HSE06 hybrid DFT gives rhombohedral YNiAuZn in R3m, No. 160 (keeping the YNiCuZn lattice) a calculated band gap of 0.00 eV. HSE06 hybrid DFT predicts that tetragonal Li<sub>5</sub>Cu<sub>3</sub> in P4/mmm, No. 123 has a calculated band gap of 0.00 eV. HSE06 hybrid DFT predicts that MgZrF6 in C2/m has a calculated band gap of 9.15 eV. LC-ωPBE predicts that MgCu2HfTe4 in I-42m (-1% biaxial strain in the (001) plane) has a calculated band gap of 6.18 eV. HSE06 hybrid DFT gives monoclinic Sn<sub>5</sub>S<sub>3</sub>Te<sub>2</sub> in C2/m, No. 12 a calculated band gap of 0.00 eV. DFT (PBEsol) predicts that hexagonal TiReSi in P-62m, No. 189 has a calculated band gap of 0.00 eV. GW (G0W0 from r2SCAN) gives FeRu3Ga12 in Amm2 a calculated band gap of 0.63 eV. HSE06 hybrid DFT gives cubic WMo<sub>2</sub> in Fd-3m, No. 227 a calculated band gap of 0.00 eV. HSE06 hybrid DFT predicts that tetragonal Mg<sub>2</sub>CdZnTe<sub>4</sub> in P-4m2, No. 115 ((110) in-plane biaxial strain of +3%, no out-of-plane cell relaxation) has a calculated band gap of 2.10 eV. AM05 predicts that orthorhombic TaMo<sub>2</sub> in Cmcm, No. 63 (keeping the WMo<sub>2</sub> lattice) has a calculated band gap of 0.00 eV. r2SCAN meta-GGA predicts that orthorhombic TiCoAl<sub>2</sub> in Cmmm, No. 65 has a calculated band gap of 0.00 eV. When SnSe2 (P-3m1) is measured, the band gap is 1.0 eV. vdW-DF-cx predicts that rhombohedral SnSe<sub>2</sub> in R-3m, No. 166 (remark: doubtful: the gap is so narrow that the bands may be crossed or inverted) has a calculated band gap of 0.09 eV.